Ti₂NbC (R3̄m, #166) / DFT-r2SCAN / L* value: 74 / CIELAB a*: 2 / CIE 1976 b* coordinate: 1 / chroma in the CIE L*a*b* colour space: 2
Ca₅Al₂Sb₆ (Pbam, #55) / DFT-HSE06 / calculated band-gap energy: 0.6 eV [expt.: optical gap = 0.65 eV (Ca5Ga2As6 type, optical absorption)]
Tl2MnUCl8 (P2/m) / r2SCAN+U+rVV10 / manganese site moment: 4.38 μ_B / uranium site moment: 1.88 μ_B
Mn2CuSb3 (P-4m2) / DFT-r2SCAN / Bader partial charge averaged over Mn sites: 0.59 e / Bader partial charge averaged over Cu sites: -0.13 e / Bader partial charge averaged over Sb sites: -0.35 e
Fe₃Ga (I4/mmm, #139) / DFT-r2SCAN / L* value: 78 / CIELAB a*: 0.00 / CIE 1976 b* coordinate: 2 / chroma in the CIE L*a*b* colour space: 2
KCr₂SnO₈ (P1, #1) / r2SCAN+U / n(Sn 5p) per atom summed over filled states: 0.8 / band center ε_5p − E_VBM of occupied Sn states: -6.16 eV / n(O 2p) per atom summed over filled states: 4.8 / band center ε_2p − E_VBM of occupied O states: -4.10 eV
Ca₅Sn₂ (Cccm, #66) / DFT-r2SCAN / D(EF): 0.17 per eV per atom
HfNb2Zn (P4/mmm) / DFT-r2SCAN / Re εr at 633 nm wavelength: -3.0 / imaginary part of the dielectric function at 633 nm: 26